First-principles data

Compound & Symmetry & Case & Functional & Remark & Result \\
\hline
α-AlF3 & No. 167 & molybdenum at an interstitial site (Mo(i)) & r2SCAN with HSE06 band edges & a lower state may be missing; the carriers may be the host's own; a charge may not be stable & maximum stable charge state, q_max 4 e \\
the gas-phase ion-pair formation e⁻ + SiMe2(OtBu) → SiMe2⁻ + OtBu⁺ (rearranged) + e⁻ & - & - & B2GP-PLYP-D3(BJ)//ωB97X-D3(BJ) & not checked against measurements & thermodynamic threshold (T = 0 K) 9.31 eV \\
F-covered monoclinic HfO2(-111), 18.3 F atoms/nm² & - & ligand transfer F* + SOCl2 → Cl* + SOFCl, which hands Cl to a top Hf atom (originally bonded to 5 F and 3 O), simulation cell with a 1.31 nm² cross-section parallel to the surface & RPBE//r2SCAN+rVV10 & not checked against measurements; the starting site has a lower form; the surface is metastable, as it has a lower form & adsorption energy of the reactant in the initial state, negative when bound 0.44 eV \\
gaseous InMe2(dmae) & - & name: (2-dimethylaminoethoxo)dimethylindium & r2SCAN-D4//ωB97X-D3(BJ) & not checked against measurements; the ion is at best metastable & vertical photodetachment energy of the anion in its rearranged form 1.59 eV \\
amorphous In-Ga-Zn oxide (In:Ga:Zn = 2:1:1) & - & O atom (bonded to 2 In and 2 Ga at 1.88 to 2.51 Å), defect-free, quenched sample 4 & LAK on r2SCAN geometries & such values missed their lab check; a learned potential made the glass; the sign means little, as η is near 1 & ¹⁷O quadrupolar coupling constant C_Q -2.61 MHz \\
a-InGaZnO4 & - & Ga atom (with a share of the trapped electrons; neighbours O at 1.88, 1.99, 2.09 and 2.11 Å; nearest metal Zn at 2.41 Å; 4.67 Å from the defect) at interstitial H (charge -1; as a hydroxyl; nearest metals Zn at 2.5 Å, Zn at 2.6 Å, In at 2.6 Å, In at 2.8 Å and Ga at 2.9 Å) & r2SCAN ΔSCF & not checked against measurements; a learned potential made the glass; metals trap two of the electrons, and in HSE06 such forms are almost never as stable as charge +1; includes a lasting rearrangement of the glass; without the cell's charged background, about 0.2 eV higher per unit of positive charge & Ga 2p chemical shift in binding energy, referenced to the average of all Ga sites in the defect-free film -0.58 eV \\
thiophene adsorbed on bare cubic TaN(100), distorted & - & coverage 0.65 per nm², intact & r2SCAN+rVV10 & the thin slab distorts; the surface is metastable, as it has a lower form & surface deformation energy 0.90 eV; adsorbate deformation energy 2.54 eV; interaction term of the adsorption energy, with adsorbate and surface in their deformed geometries -6.15 eV; Ec^nl contribution to E_ads -0.60 eV \\
Ta on W's site beside an adatom of H in free-standing monolayer 2H-WSe2 & - & - & HSE06 & the same atoms are lower as another defect; a lower bound, as the guest's own compounds aren't counted; not checked against measurements & charge-neutral defect formation energy for tungsten-rich growth, with tantalum from the body-centered cubic metal and hydrogen from H2 gas -0.18 eV; charge-neutral defect formation energy for selenium-rich growth, with tantalum from the body-centered cubic metal and hydrogen from H2 gas -2.13 eV \\
amorphous Si3N4 with 4.3 NH2 and 4.3 NH per nm² & - & tricarbonyl(trimethylenemethane)ruthenium adsorbed on a full inhibitor layer of benzoic acid (bound by PhCOOH + NH2* → C7H5O2* + NH3; 4.3 per nm²), less one molecule per cell,, 1.16 nm² cell & HSE06-D3(BJ)//r2SCAN+rVV10 & not checked against measurements; one patch of a glass that a learned potential made; the slab has a lower form & ΔE_ads for the molecularly adsorbed state (negative = stable) -0.61 eV \\
amorphous oxide of In and Ga in the atomic ratio 3:1 & - & O atom (bonded to 3 In; 3.14 Å from the defect) at an O vacancy holding two H (charge +2; as one H on metal and a hydroxyl; the missing O was bonded to 1 In and 2 Ga; nearest metals Ga at 1.7 Å, Ga at 2.2 Å, In at 2.4 Å, In at 3.2 Å and Ga at 3.4 Å) & r2SCAN & not checked against measurements; a learned potential made the glass; includes a lasting rearrangement of the glass; without the cell's charged background, about 0.2 eV higher per unit of positive charge; with the core hole its sign may differ & initial-state O 1s core-level binding energy shift relative to the O average in the defect-free film -0.33 eV; O 1s binding energy shift without final-state effects, relative to the same atom in the absence of the defect 0.16 eV \\
unsupported (100) nanosheet comprising 8 cationic layers of orthorhombic Pbcn-ZrO2 & - & indices defined for lattice constants 5.0, 5.6, 5.2 Å, nothing adsorbed & LDA on r2SCAN+rVV10 geometries & not checked against measurements; the Pbcn crystal isn't quite a minimum; it may have no barrier to the lower form; only metastable & surface energy σ (mean of both faces) 1.96 J/m²; energy with respect to the bulk monoclinic (P21/c) phase 643.3 meV per cation; size of the vacuum-level shift from one face to the other 0.00 eV \\
non-crystalline In–Ga–Zn oxide with [In]:[Ga]:[Zn] = 1:2:1 & - & O atom (bonded to 1 In and 2 Ga; 3.79 Å from the defect) at an O vacancy (charge 0; the missing O was bonded to 2 Ga and 1 Zn; nearest metals Zn at 1.6 Å, Ga at 1.6 Å, Ga at 1.6 Å, Ga at 3.1 Å and Ga at 3.3 Å) & HSE06 on r2SCAN geometries & such values missed their lab check; a learned potential made the glass & ¹⁷O quadrupolar coupling constant C_Q 6.65 MHz \\
Mo(CH2CHCHCH2)3 on Mo(110) & - & - & r2SCAN+rVV10//rev-vdW-DF2 & the same calculation in rev-vdW-DF2 missed its lab check on binding energies; some starts fell apart, so it may be short-lived & harmonic free energy of adsorption at 10 Pa and 200 °C -5.88 eV; harmonic free energy of adsorption at 10 Pa and 300 °C -5.58 eV; harmonic free energy of adsorption at 10 Pa and 400 °C -5.28 eV \\
substitutional Y on the Hf site with a paired O vacancy at the 180° domain boundary on the (110) plane in polar Pca2₁ Hf0.5Zr0.5O2 & - & flipped tetragonal pattern, in-register polar layers, cation layers alternate along c, pair at (0, 0, 0) and (0.25, -0.25, -0.25) of nonpolar parent cell, total charge +1, O site CN 3, DW area 74 Å²/pair & LDA on r2SCAN+rVV10 geometries & not checked against measurements; the defect changes its form as the wall passes; uncorrected for its images' field, which can attract the wall & absolute energy difference between the two domains 0.119 eV \\
non-crystalline In–Ga–Zn oxide with [In]:[Ga]:[Zn] = 4:1:1 & - & O atom (neighbours Ga at 1.90 Å (which has 6 O), Zn at 1.96 Å (5 O), In at 2.02 Å (5 O); 3.18 Å from the defect) at an O vacancy (charge +2; the missing O was bonded to 3 In and 1 Zn; nearest metals In at 2.4 Å, In at 2.6 Å, Zn at 2.6 Å, In at 2.7 Å and In at 3.3 Å) & HSE06 ΔSCF on r2SCAN geometries & not checked against measurements; a learned potential made the glass; without the cell's charged background, about 0.2 eV higher per unit of positive charge & O 1s chemical shift in binding energy, referenced to the average of all O sites in the defect-free film -0.29 eV \\
Ba-doped rock-salt MgO (2 Ba replacing Mg in 16 formula units) & - & one quasi-random cell, stress-free, space group Fmm2 & DD-PBE0 on r2SCAN+rVV10 geometries & not checked against measurements; the rock-salt cell is partly reconstructed & computed electronic band gap 5.70 eV \\
reaction Ni(acac)2* → Ni(CH3C(O)CHC(CH2)O)(acac)* + H* on Ni/Si-terminated NiSi(111) precovered with 2.6 Si per nm² & - & 1.54 nm² cell, acac: acetylacetonate & rev-vdW-DF2 & this method missed its lab check on clean surfaces' barriers; it binds differently on the clean surface & change in transition-state energy from the clean surface, with both energies relative to the gas 1.52 eV \\
dissociative attachment of a free electron to an isolated WBr molecule producing W and Br⁻ & - & - & PBE0-D3(BJ)//ωB97X-D3(BJ) & not checked against measurements; a ground state's spin is unsure & thermodynamic threshold (T = 0 K) 0.32 eV \\
CH3NC* → CH2NC* + H* step on a RhAl(110) slab & - & - & non-spin-polarized r2SCAN+rVV10//rev-vdW-DF2 & the same calculation in rev-vdW-DF2 missed its lab check; these minima needn't be the lowest & forward barrier height from the neighbouring reactant-side minimum to the transition state 1.500 eV; reverse Ea from the product-side minimum next to the TS 0.063 eV \\
the gas-phase dissociative electron attachment e⁻ + Si(OH)2(OMe)2 → Si(OH)2(OMe)⁻ + OCH3 & - & - & ωB97M-V//ωB97X-D3(BJ) & not checked against measurements & thermodynamic threshold (T = 0 K) 3.85 eV \\
zinc blende Al0.75Sc0.25N with Be on 18.8% of the cation sites and compensating vacancies on 6.25% of the N sites & - & stress-free, one quasi-random Al27Sc12Be9N45 cell & HSE06 on r2SCAN+rVV10 geometries & not checked against measurements & energy relative to the wurtzite phase 95.1 meV per formula unit \\
non-crystalline In–Ga–Zn oxide with [In]:[Ga]:[Zn] = 3:1:1 & - & In atom (bonded to 6 O; 3.51 Å from the defect) at an O vacancy holding two H (charge 0; as two H on metals; the missing O was bonded to 1 In and 3 Zn; nearest metals Zn at 1.9 Å, Zn at 2.1 Å, In at 2.1 Å, Zn at 2.8 Å and Zn at 3.3 Å) & r2SCAN & such values missed their lab check, which had only other elements; a learned potential made the glass & C_Q(¹¹⁵In) 210 MHz; electric field gradient asymmetry parameter 0.35 \\
a-SiO2 with an OH site density of 4.1 sites/nm² & - & reaction CF3C2H4SH → C3H4F3S* + H* (by S-H scission, opening one of the surface's Si-O bonds), cell footprint 1.45 nm² & rev-vdW-DF2//r2SCAN+rVV10 & r2SCAN+rVV10 missed its lab check on barriers; a lower path may exist; one patch of a glass that a learned potential made; the slab has a lower form & Ea from the adsorbed state 1.50 eV; ΔETS (vs. separated reactants) 0.81 eV \\
amorphous Al2O3 with 7.2 OH per nm² & - & bis(ethylcyclopentadienyl)ruthenium adsorbed on a full inhibitor layer of aniline (bound by aniline + OH* → C6H6N* + H2O; 4.5 per nm²), less one molecule per cell,, 1.11 nm² cell & HSE06-D3(BJ)//r2SCAN+rVV10 & not checked against measurements; crowded by its periodic images; one patch of a glass that a learned potential made; the slab has a lower form & ΔE_ads for the molecularly adsorbed state (negative = stable) -0.80 eV \\
aqueous conversion of [Cu(C3H6NO2)(H2O)4]⁺ (octahedral, doublet, ligand bound by 1 amine N and 1 carboxyl O) to [Cu(C3H6NO2)(H2O)2]⁺ (square planar, doublet, ligand bound by 1 amine N and 1 carboxyl O) & - & balanced by liquid water; ligand, in any protonation state: β-alaninate & PBE0-D3(BJ)/SMD//B3LYP-D4 with no outer waters & not checked against measurements & ΔG°(25 °C) 7.3 kJ/mol \\
one V atom on free-standing monolayer 1H-WSe2 with one Se vacancy in the upper face & - & where it lands from above & r2SCAN+rVV10 & - & Bader charge of V 0.84 e; Hirshfeld magnetic moment of V 1.53 Bohr magnetons; total magnetisation 1 Bohr magnetons; nearest-neighbor V–W distance 2.57 Å \\
TiN(100) (clean surface) & - & reaction Mo(cht)(CO)3 → Mo(cht)(CO)2* + CO* (Mo(cht)(CO)3 = tricarbonyl(cycloheptatriene)molybdenum), cell footprint 1.16 nm² & rev-vdW-DF2//r2SCAN+rVV10 & not checked against measurements & ΔE, separated reactants → adsorbed products, annealed surface -2.12 eV \\
2H-WS2 (P63/mmc) with V on 12.5% of the W sites (2.3×10²¹ cm⁻³) & - & bulk layered crystal, periodic array of neutral dopants, at the undoped r2SCAN+rVV10 lattice, no spin-orbit coupling & LAK on r2SCAN+rVV10 geometries & not checked against measurements & mean energy of the V d level in the conduction band relative to the VBM 1.78 eV; lower edge of the resonant V d level in the CB with respect to the VBM 0.990 eV; energy above the valence band edge of the top of the V d level in the conduction band 2.65 eV; V d-level occupancy (level in the CB) 0.0 %; V-projected weight of the V d resonance in the conduction band 47 % \\
the reaction C2H2* → 2 CH* on Si-terminated CoSi2(111) & - & - & harmonic transition-state theory on optB88-vdW//rev-vdW-DF2 & the same calculation in rev-vdW-DF2 missed its lab check on barriers; the saddle has no imaginary mode on a rigid slab & 200 °C forward rate constant, log10(k/s⁻¹) -7.4; 300 °C forward rate constant, log10(k/s⁻¹) -3.8; 400 °C forward rate constant, log10(k/s⁻¹) -1.2; log10 kb (s⁻¹ per site, unit coverages) at 300 °C 12.3; log10 of the reaction probability per gas-surface collision at 300 °C -0.8 \\
elementary step TiBr4* + SiI3* → TiBr3* + SiBrI3* on Si-terminated C54-TiSi2(111) & - & - & RPBE//rev-vdW-DF2 & further bonds break past the saddle & reaction barrier referenced to the separately adsorbed reactants 0.89 eV \\
Be-doped rock-salt MgO (4 Be replacing Mg in 16 formula units) & - & one quasi-random cell, (001) film at -1% biaxial strain, space group P1, pseudocubic axes a ≤ b, single domain at 0 K and fixed strain & r2SCAN+rVV10 with PBEsol's Born charges and ε∞ & this method missed its lab check; r2SCAN+rVV10 misses the rise in permittivity seen in real (Be,Mg)O films & min. principal dielectric constant (static) 8.21; middle eigenvalue of ε_static 9.07; largest eigenvalue of the static dielectric tensor 11.6 \\
the gas-phase dissociative electron attachment e⁻ + TeH(OSiMe3) → Te(OSiMe3)⁻ + H & - & - & B2GP-PLYP-D3(BJ)//ωB97X-D3(BJ) & not checked against measurements & thermodynamic threshold (T = 0 K) 0.54 eV \\